First-principles data

[BEEF-vdW] Ti4C2GeSn (P-6m2), In substituting for Sn, 1 in 4: substitution energy = 0.08 eV
[BEEF-vdW] Al3 Cu1 Hf2 Ni1 Pd1 Zr1 (Pm, No. 6): density of states within about 0.4 eV of the Fermi level = 0.616 states/eV per atom, energy of mixing from Zr3PdNiCuAl3 and Hf3PdNiCuAl3 in the P-6 structure = -0.607 meV/atom
[rSCAN] Fe1 La1 Ru1 Si2 (I-4m2, No. 119), zirconium replacing lanthanum (ZrLa), 1 in 5: density of states within about 0.4 eV of the Fermi level = 0.629 states/eV per atom
[r2SCAN] Al3 Ca2 Se6 (C2/m, No. 12): elastic Debye temperature = 295.1 K
[LDA] Ba6 Bi2 K3 O3 Sb1 (C2/m, No. 12) (remark: doubtful: it includes the strain energy of another functional's geometry): energy of mixing from KBa2BiO and KBa2SbO in the P4/mmm structure = -0.003 meV/atom
[HLE17] Na1 O1 Rb1 (P4/nmm, No. 129), (1 0 0) face, 4.0 Å film: ionization potential = 2.48 eV
[PBEsol] F6 Mn1 Sr1 (R-3m, No. 166), (11-20) face, 7.1 Å film: largest spin moment on one atom = 2.453 μB
[HSE06] Cs1 Fe1 Mo2 O8 (P-3, No. 147) (remark: not the ground state): theoretical widest gap near the Fermi level = 3.765 eV, theoretical gap between filled and empty levels = 3.765 eV, largest spin moment on one atom = 4.207 μB